Computed values

PbSnTe2 (P21/m, no. 11) | r2SCAN+rVV10 | shear elastic modulus 13 GPa | Young's modulus (Y) 34 GPa
TlLu7Ge4O20 (P1) | r²SCAN | shear elastic modulus 48 GPa | Young's modulus (Y) 125 GPa
Zn15GeTe16 (I-43m, no. 217) | r2SCAN+rVV10 | shear elastic modulus 17 GPa | Young's modulus (Y) 46 GPa
Ta2Te (P4/nmm, no. 129) | r2SCAN+rVV10 | shear elastic modulus 29 GPa | Young's modulus (Y) 77 GPa
CsBa3(CN2)(N3)F4 (P-42m, no. 111) | r2SCAN+rVV10 | shear elastic modulus 16 GPa | Young's modulus (Y) 42 GPa
LiIrGaAl (F-43m, no. 216) | r²SCAN | shear elastic modulus 54 GPa | Young's modulus (Y) 145 GPa
Co16Si15P (R3, no. 146) | r²SCAN | shear elastic modulus 129 GPa | Young's modulus (Y) 329 GPa
ThAl4C4 (I4/m, no. 87) | r²SCAN | shear elastic modulus 113 GPa | Young's modulus (Y) 279 GPa
Na11Zr24N36 (P-31m) | r²SCAN | shear elastic modulus 81 GPa | Young's modulus (Y) 203 GPa
Cu17AlP9 (I-4m2, no. 119) | r²SCAN | shear elastic modulus 49 GPa | Young's modulus (Y) 130 GPa
Ca2ThB6C6 (Pbam, no. 55) | GGA-PBEsol | shear elastic modulus 110 GPa | Young's modulus (Y) 271 GPa
Zr3Hg2CN (R3m, no. 160) | r²SCAN | shear elastic modulus 64 GPa | Young's modulus (Y) 166 GPa